DFT results

| Compound | Space group | System | Functional | Result |
|---|---|---|---|---|
| tetragonal La1 Pd2 Ti1 | P4/mmm | on the lattice of LaScPd2 | r2SCAN | calculated band gap 0.00 eV |
| tetragonal Pt1 Rh1 | P4/nmm | - | HSE06 | density of states within about 0.2 eV of the Fermi level 0.978 states/eV per atom; mean Fermi velocity 5.054 10⁵ m/s |